Calculated properties

compound & symmetry & system & functional & result \\
\hline
MgZn7S6Se2 & P3m1 & - & DFT-LDA & calculated minimum direct energy gap 1.378 eV \\
orthorhombic Cr4MgCaO8 & Pmmn & - & PBE+U & volume 12 Å³/atom \\
triclinic Mn6Cr2KO16 & P-1 & - & r²SCAN & maximum local spin moment 2.990 Bohr magnetons \\
tetragonal Al2GaScN4 & P4mm & -1% uniaxial strain along [100] & GGA-PBE & lowest q = 0 optical phonon frequency ν_opt (minus sign if imaginary) 146.6 cm⁻¹ \\
orthorhombic PdCoFe2 & Amm2 & on the lattice of Fe2CoNi & DFT-LDA & calculated band gap 0.0 eV \\
rhombohedral Cd4S2SeTe & R3m & - & GGA-PBE & volume 29 Å³/atom \\
Pb2SSe & - & 2D sheet & PET-OMat-S (machine-learned potential) & average in-plane Young's modulus of the sheet 33.86 N/m \\
monoclinic ScYN2 & C2/m & - & PET-OMat-S (machine-learned potential) & compression modulus 167 GPa \\